First-principles data

Calculations on an As vacancy near the Al₂O₃/In₀.₅Ga₀.₅As(001) interface with As termination (3.8 Å deep in In₀.₅Ga₀.₅As, measured from interface 1 (upper As-terminated (001) face of In₀.₅Ga₀.₅As against Al₂O₃), 2 Ga + 2 In neighbours) with HSE06 (remark: one site in one model; a metastable level; includes a wider rearrangement of the stack; not converged with the cell's size; this method missed its lab check) yield a defect transition level (0/-1) above E_V of In₀.₅Ga₀.₅As of 0.37 eV, a distance below the In₀.₅Ga₀.₅As CBM of the Fermi level at which charge states 0 and -1 have equal formation energy of 0.15 eV, a (0/-1) charge transition level above the a-Al₂O₃ VBM of 4.44 eV and a separation between the amorphous Al₂O₃ conduction-band edge and the 0/-1 trap level, E_C − E_t of 1.00 eV.